- MnNbTe4 (P2/m): r2SCAN+rVV10 m(Mn) 3.82 μB, m(Nb) 0.68 μB